Simulation summary

TiPdAl5 (space group #123)
functional: SG4
density of states N(E) averaged over approximately E_F ± 0.2 eV: 0.495 states/eV per atom

WTi3C4 (space group #25)
functional: HISS
density of states N(E) averaged over approximately E_F ± 0.2 eV: 0.500 states/eV per atom

LaOsSi3 (space group I4mm), -3% biaxial strain in the (001) plane
functional: rev-vdW-DF2
density of states N(E) averaged over approximately E_F ± 0.2 eV: 0.389 states/eV per atom
energy difference ΔE with respect to the unstrained lattice: 22.83 meV per atom
mean in-plane stress (negative in compression): -6.993 GPa

Ta2Se3 (space group #11), -2% biaxial strain in the (010) plane
functional: r2SCAN+SOC
density of states N(E) averaged over approximately E_F ± 0.2 eV: 0.363 states/eV per atom
energy difference ΔE with respect to the unstrained lattice: 8.035 meV per atom
mean in-plane stress (negative in compression): -3.304 GPa

Cu7Ge (space group Fm-3m)
functional: BEEF-vdW
density of states N(E) averaged over approximately E_F ± 0.2 eV: 0.268 states/eV per atom
G_H: 41.24 GPa
E_Hill: 110.6 GPa
elastic stiffness constant C11: 145.6 GPa
elastic stiffness constant C12: 100.8 GPa
elastic stiffness constant C44: 61.99 GPa

ScHfZr3 (space group #8), +1.6% biaxial strain in the (001) plane
functional: DFT-r2SCAN
density of states N(E) averaged over approximately E_F ± 0.2 eV: 1.442 states/eV per atom
energy difference ΔE with respect to the unstrained lattice: 4.647 meV per atom
mean in-plane stress (negative in compression): 1.913 GPa

Ru2Si (space group #225), at 8 GPa
functional: MS1
density of states N(E) averaged over approximately E_F ± 0.2 eV: 1.042 states/eV per atom
avg. Fermi velocity v_F: 5.269 10⁵ m/s

SrCaPt2Ga (space group #44)
functional: DFT (LDA)
density of states N(E) averaged over approximately E_F ± 0.2 eV: 0.404 states/eV per atom

Hf6TeSe3 (space group Amm2), +0.5% biaxial strain in the (001) plane
functional: r2SCAN+rVV10
density of states N(E) averaged over approximately E_F ± 0.2 eV: 0.326 states/eV per atom
energy difference ΔE with respect to the unstrained lattice: 0.868 meV per atom
mean in-plane stress (negative in compression): 1.256 GPa

TaVIr2 (space group #119)
functional: DFT-PBEsol
density of states N(E) averaged over approximately E_F ± 0.2 eV: 0.868 states/eV per atom
avg. Fermi velocity v_F: 3.434 10⁵ m/s
G_H: 104.3 GPa
E_Hill: 280.2 GPa
elastic stiffness constant C11: 397.6 GPa
elastic stiffness constant C12: 295.8 GPa

HfNbSnS6 (space group R3)
functional: DFT (LDA)
density of states N(E) averaged over approximately E_F ± 0.2 eV: 0.238 states/eV per atom

SnNb3C2Ge2 (space group Pmm2)
functional: SOGGA
density of states N(E) averaged over approximately E_F ± 0.2 eV: 0.609 states/eV per atom

Ta2CrRu (space group Fm-3m)
functional: DFT-PBEsol
density of states N(E) averaged over approximately E_F ± 0.2 eV: 0.312 states/eV per atom
avg. Fermi velocity v_F: 4.423 10⁵ m/s

InGa4As2Sb3 (space group #160), +0.75% uniaxial strain along [0001]
functional: DFT-PBEsol
density of states N(E) averaged over approximately E_F ± 0.2 eV: 0.029 states/eV per atom
energy difference ΔE with respect to the unstrained lattice: 0.470 meV per atom
applied uniaxial stress (σ > 0 for tension): 0.738 GPa

Zr2NiGe (space group #11)
functional: N12
density of states N(E) averaged over approximately E_F ± 0.2 eV: 0.987 states/eV per atom

BaAgSiGe2 (space group #107)
functional: DFT-HSE06
density of states N(E) averaged over approximately E_F ± 0.2 eV: 0.193 states/eV per atom